{"compound": "bare NiSi(010), in the setting Pnma, whose b is the shortest axis versus amorphous SiO2 with 4.1 OH per nm²", "system": "initial uptake of HfCl4 after the inhibitor (dimethylamino)trimethylsilane (100 Pa; a full layer wherever it stays), precursor gas at 10 Pa", "method": "transition-state theory on rev-vdW-DF2//r2SCAN+rVV10 (no better than guessing on published processes)", "remark": "this method missed its lab check on sticking probabilities; first steps on ideal surfaces, not a film's selectivity; one patch of a glass that a learned potential made; the limits are for a further step that takes 1 s or no time; the slab has a lower form; this approach missed its lab check on selectivity; uptake on NiSi(010) may be too high; uptake on SiO2 may be too high", "lower end of the estimated range of log10 of the NiSi(010) versus SiO2 uptake-rate ratio at 150 °C": 13.5, "lower end of the estimated range of log10 of the NiSi(010) versus SiO2 uptake-rate ratio at 250 °C": 8.6, "upper bound of the log10 uptake-rate ratio of NiSi(010) to SiO2 at 150 °C": 16.5, "upper bound of the log10 uptake-rate ratio of NiSi(010) to SiO2 at 250 °C": 14.3}